Simulation summary

With r²SCAN, we obtain for the (01-12) surface of Sn$_{2}$V$_{3}$S$_{6}$ (space group #148) a surface energy of 0.39 J/m2.

With r²SCAN, we obtain for the (001) surface of CuNi$_{3}$O$_{4}$ (space group #139) a surface energy of 0.87 J/m2.

With r²SCAN, we obtain for the (10-1) surface of AgHg$_{2}$Si$_{2}$F$_{13}$ (space group #2) a surface energy of 0.16 J/m2.

Calculations on the (21-30) surface of U$_{2}$ZnGa$_{3}$ (space group #194) with r²SCAN yield a surface energy of 1.32 J/m2.

With r²SCAN, we obtain for the (110) surface of WNi$_{4}$ (space group #87) (non-spin-polarized) a surface energy of 2.91 J/m2.

Calculations on the (10-11) surface of NaFe4In2SbO12 (space group R3) with r²SCAN+U yield a surface energy of 1.33 J/m2.

Calculations on the (01-16) surface of La$_{2}$GdO$_{4}$ (space group #164) with r²SCAN yield a surface energy of 0.80 J/m2.

With r²SCAN+rVV10, we obtain for the (112) surface of chalcopyrite MgSnSb$_{2}$ a surface energy of 0.60 J/m2.

With r²SCAN+rVV10, we obtain for the (111) surface of NO$_{2}$ (nitrogen dioxide) (space group #62) (remark: perhaps lowered by a distortion) a surface energy of 0.20 J/m2.

When TiO2 (rutile, P42/mnm) is measured, the mean surface energy is 2.2 J/m² (surface enthalpy). Calculations on the (110) surface of titania-II with r²SCAN yield a surface energy of 1.12 J/m2.

Calculations on the (311) surface of La$_{7}$Bi$_{2}$Br$_{6}$ (space group #225) with r²SCAN yield a surface energy of 0.49 J/m2.

With r²SCAN, we obtain for the (110) surface of InVO$_{4}$ (indium vanadate) (space group #141) a surface energy of 0.82 J/m2.

Calculations on the (10-17) surface of PbBiTe$_{3}$ (space group #148) with r²SCAN+rVV10 (remark: perhaps lowered by a distortion) yield a surface energy of 0.20 J/m2.

Calculations on the (210) surface of Ba$_{2}$MgTeS$_{2}$ (space group #62) with r²SCAN yield a surface energy of 0.47 J/m2.

Calculations on the (10-10) surface of Co$_{2}$Ga$_{3}$ (space group #164) with r²SCAN yield a surface energy of 1.43 J/m2.

Calculations on the (010) surface of Na$_{4}$MgWO$_{6}$ (space group #12) with r²SCAN+rVV10 yield a surface energy of 0.86 J/m2.